First-principles data

RPBE//r2SCAN+rVV10 predicts that the removal of one surface atom as Ir(g) on bare Ir(111) following chlorine adsorption, 1.3 × 10¹⁴ cm⁻² Cl added (A = 0.76 nm² per surface cell) (remark: not checked against measurements; an upper bound) has a removal energy at the easiest site found, with any ligands taken from the surface of 7.50 eV. rev-vdW-DF2//r2SCAN+rVV10 gives the reaction O-H* + HfCp2Cl2 → O-Hf(C5H5)Cl2* + CpH (HfCp2Cl2 = dichlorobis(cyclopentadienyl)hafnium) on a-Ta$_{2}$O$_{5}$ slab with 4.7 surface OH per nm² (slab cell with a surface area of 1.27 nm²) (remark: not checked against measurements; one patch of a glass that a learned potential made; the slab has a lower form) a reaction energy from the separated reactants to the adsorbed products of -1.25 eV, a reaction energy from the separated reactants to the separated products of -0.73 eV and a desorption energy of the gaseous by-product of 0.52 eV. PBE0-D3(BJ)//ωB97X-D3(BJ) predicts that the gas-phase dissociative ionization e⁻ + CoCp(CO)(NH3) → CoCp(NH3)⁺ + CO + 2 e⁻ (remark: not checked against measurements; a ground state's spin is unsure) has a 0 K thermochemical threshold energy of 6.97 eV. transition-state theory on rev-vdW-DF2//r2SCAN+rVV10 predicts that (cyclopentadienyl)tris(dimethylamido)hafnium adsorbed on a full inhibitor layer of methanesulfonic acid (bound by MeSO3H + OH* → CH3SO3* + H2O; 4.2 per nm²) on a-HfO$_{2}$ slab with 6.7 surface OH per nm² (supercell area 1.19 nm², p$_{gas}$ = 10 Pa) (remark: not checked against measurements; one patch of a glass that a learned potential made; with estimated vibrations) has a log10 of the equilibrium fractional coverage by the intact molecule at 250 °C, ignoring reactions of -9.6. HSE06 gives Mg on Si's site in alpha-quartz SiO2 (space group P3221) (charge -1, spin 1/2, about C1 symmetry, nucleus: Si with 4 O at 1.57 to 1.64 Å, 3.99 Å from the atom with the most spin) (remark: HSE06, which gave the structure, may spread the hole too far; the isotropic part lacks core polarization) a ²⁹Si A-tensor principal component of least magnitude of 5.86 MHz, a median-magnitude eigenvalue of A(²⁹Si) of 8.42 MHz and a ²⁹Si principal hyperfine coupling constant of largest magnitude of 8.65 MHz. LAK on r2SCAN geometries gives an O atom (bonded to 1 In and 3 Zn; 3.13 Å from the defect) at interstitial H (charge -1; as H on metal; nearest metals Zn at 1.7 Å, In at 1.9 Å, Zn at 2.6 Å, Zn at 2.8 Å and Zn at 3.2 Å) in amorphous In-Zn-O with In:Zn = 1:3 (remark: such values missed their lab check; a learned potential made the glass; usually not the lowest form at this charge; the sign means little, as η is near 1) a ¹⁷O QCC (C_Q) of -1.40 MHz. RPBE//r2SCAN+rVV10 predicts that the reaction La(HCOO)* + HCOOH(g) → La(HCOO)2* + H* (on O) at a top La atom (originally bonded to 6 O) on clean (0001)-oriented surface of La$_{2}$O$_{3}$ in the hexagonal phase (A = 1.20 nm² per surface cell) (remark: not checked against measurements) has a ligand uptake energy (negative = exothermic) of -1.12 eV. ωB97M-V//ωB97X-D3(BJ) predicts that the gas-phase electron-impact dissociative ionization As(O)H$_{2}$ + e⁻ → O⁺ + AsH$_{2}$ + 2e⁻ (remark: not checked against measurements) has a 0 K thermochemical threshold energy of 17.05 eV. HSE06 on r2SCAN geometries gives a Zn atom (bonded to 4 O; 3.98 Å from the defect) at interstitial H (charge -1; as H on metal; nearest metals Ga at 1.7 Å, Zn at 1.7 Å, Zn at 2.8 Å, Ga at 3.1 Å and Zn at 3.2 Å) in InGaZnO$_{4}$ in the amorphous phase (remark: such values missed their lab check; a learned potential made the glass; usually not the lowest form at this charge) a C_Q(⁶⁷Zn) of -18.2 MHz. r2SCAN+rVV10 gives HBr adsorbed on Si(110), with one H on each top Si atom (coverage 0.80 per nm², intact) a total Bader charge summed over the adsorbate atoms, net of nuclear charge of -0.02 e and a vacuum-level change caused by the adsorbate of 0.24 eV. r2SCAN predicts that an O atom (bonded to 3 Ga; 3.88 Å from the defect) (the lower in coupling of 2 such) at interstitial H (charge +1; as a hydroxyl; nearest metals In at 2.4 Å, Ga at 2.5 Å, Ga at 2.6 Å, Ga at 2.8 Å and Ga at 3.0 Å) in amorphous In-Ga-Zn oxide (In:Ga:Zn = 1:4:1) (remark: such values missed their lab check; a learned potential made the glass) has a ¹⁷O QCC (C_Q) of 4.94 MHz and an EFG asymmetry parameter η of 0.19. HSE06-D3(BJ)//r2SCAN+rVV10 gives the reaction O-H* + Ru(EtCp)(NC4H4) → O-Ru(NC4H4)* + EtCpH (Ru(EtCp)(NC4H4) = (ethylcyclopentadienyl)(pyrrolyl)ruthenium) on amorphous TiO2 with 4.1 OH per nm² (1.46 nm² cell) (remark: not checked against measurements; one patch of a glass that a learned potential made; other bonds change too) a reaction energy from the separated reactants to the separated products of 3.28 eV and a desorption energy of the gaseous by-product of 3.22 eV. r2SCAN+rVV10//rev-vdW-DF2 gives the reaction CHCC* → CH* + C2* on Al/Co-terminated CoAl(110) (remark: not checked against measurements; the program warned about an electronic state; the slab's lower magnetic state isn't used) a ΔE$_{r}$ (each adsorbed species calculated separately) of -0.04 eV. HSE06 on r2SCAN geometries predicts that a Zn atom (bonded to 4 O; to 5 O without the defect; 2.96 Å from the defect) at interstitial H (charge -1; as a hydroxyl; nearest metals Zn at 2.6 Å, In at 2.6 Å, Zn at 3.0 Å, In at 3.0 Å and In at 3.2 Å) in amorphous In-Ga-Zn oxide (In:Ga:Zn = 5:1:3) (remark: such values missed their lab check; a learned potential made the glass; it may ionize in a larger cell; metals trap two of the electrons, and in HSE06 such forms are almost never as stable as charge +1; includes a lasting rearrangement of the glass) has a C_Q(⁶⁷Zn) of 33.7 MHz. r2SCAN+rVV10 gives tricarbonyl(trimethylenemethane)ruthenium adsorbed on a full inhibitor layer of aniline (bound by aniline → C6H6N* + ½ H2; 1.9 per nm²) on clean Ru(0001) (slab cell with a surface area of 1.57 nm²) (remark: not checked against measurements) a molecular ΔE$_{ads}$ (negative for binding) of -3.82 eV. ωB97M-V//ωB97X-D3(BJ) predicts that the gas-phase reaction Hf(MeCp)2(CH3)2 + Si(NH2)4 → Hf(MeCp)2(CH3)(NH2) + Si(CH3)(NH2)3 (second reactant: a molecular model of an amino group; surface modeled: silicon nitride) (remark: not checked against measurements; another of the model's groups binds in the highest saddle, which may lie too low; part of the path wasn't followed, so the barrier may be higher) has an enthalpic barrier at 298 K from infinitely separated reactants along the singlet reaction path of 84.7 kJ/mol. r2SCAN+rVV10 gives Ca/Zr co-substituted wurtzite GaN with cation-site fractions of 8.33% Ca and 8.33% Zr ((0001) film, -2% epitaxial strain, one Ga$_{40}$Ca$_{4}$Zr$_{4}$N$_{48}$ SQS supercell, single-domain state) (remark: not checked against measurements) a second-order elastic constant C11 of 318 GPa, a second-order elastic constant C12 of 155 GPa, a second-order elastic constant C13 of 118 GPa, a second-order elastic constant C33 of 335 GPa and a second-order elastic constant C44 of 70 GPa. r2SCAN+rVV10 predicts that rock salt-type GaN:In (25% of cations) (relaxed lattice parameters and positions (zero stress), one Ga$_{36}$In$_{12}$N$_{48}$ SQS, no configurational averaging) (remark: not checked against measurements) has an a-axis lattice parameter of 4.369 angstrom. PW6B95-D3(BJ)//ωB97X-D3(BJ) predicts that the gas-phase protolysis Ir(C2H4)2Cp + HCOOH → Ir(C2H4)2(HCOO) + CpH (remark: the same calculation in ωB97M-V missed its lab check on transition metals' reaction enthalpies) has an enthalpy of reaction at 298 K of 100.9 kJ/mol. PBEsol gives the jump of one host Pt atom into a neighboring Pt vacancy in PtAl2 (space group Fm-3m) (4.18 Å jump with fractional vector 0, 0.5, 0.5) (remark: not checked against measurements; the jump passes through an intermediate minimum) an activation barrier for the jump of 2.77 eV. r2SCAN-D4//ωB97X-D3(BJ) predicts that gaseous NiCl(OH)⁺ (quartet, cation of: chloro(hydroxo)nickel) (remark: the doublet is spin-contaminated, so the true gap may differ much) has a ΔE$_{elec}$ (doublet − quartet) of 0.45 eV. r2SCAN+rVV10 gives calcium-doped HfO$_{2}$ in the polar Pca2_1 phase, Ca on 3.12% of cation sites with compensating V_O on 1.56% of O sites ((001) layer under equibiaxial strain of -3%, one Hf$_{31}$CaO$_{63}$ special quasi-random cell, domain-wall-free switching through Pbcm with oxygen displaced across the cation layers) (remark: not checked against measurements) a ferroelectric switching energy barrier of 128.7 meV per formula unit, a ΔE(reversed − initial), same dopant site occupancy of -0.1 meV per formula unit and a spontaneous polarisation along c, taken as half the switched charge of 65.1 μC/cm2. scalar-relativistic r2SCAN gives a two-atom system of uncharged In and Te in free space (lab energies for In on stationary Te, classical scattering off the repulsive wall of the lowest electronic state found) (remark: not checked against measurements) a nuclear stopping cross-section ε$_{n}$ at an incident energy of 190 eV of 524 eV Å², a nuclear stopping cross-section ε$_{n}$ at an incident energy of 570 eV of 1030 eV Å², a nuclear stopping cross-section ε$_{n}$ at an incident energy of 1900 eV of 1960 eV Å² and a nuclear stopping cross-section ε$_{n}$ at an incident energy of 5699 eV of 3170 eV Å². RPBE ΔSCF on r2SCAN+rVV10 geometries predicts that an I atom (bonded to 3 Cu of the surface; one of 3 alike) of reacted SiI4 (split into ISi (on Cu) and 3 × I (on Cu)) on clean Cu(111) (adsorbed at a surface density of 1.14 × 10¹⁴ per cm²) (remark: its lab check passed, but had no case like this; other products may be lower) has a BE(I 3d5/2) relative to the Fermi edge with single-line experimental calibration of 619.41 eV.